Computed values

HSE06 run on Ir₅Ca₂B₄ (Fmmm, orthorhombic), neutral Ir vacancy defect (Vac_Ir) (site 1 of 3), 44-atom simulation cell finished: average DOS within approximately ±0.4 eV of the Fermi level = 0.148 states/eV per atom
SG4 run on Al₂Co₄NbTi (P4̄m2, tetragonal), substitutional Zr impurity at the Nb site (Zr_Nb), 1/4 substitution finished: average DOS within approximately ±0.4 eV of the Fermi level = 0.803 states/eV per atom